GaB3P2Sb2 (Cmm2) by HSE06 (remark: doubtful: it includes the strain energy of another functional's geometry) => E_form 0.15 eV/atom
FeIr5 (Cmmm), +1.2% [100] uniaxial strain by HSE06 => total magnetic moment per atom 0.00 μ_B/atom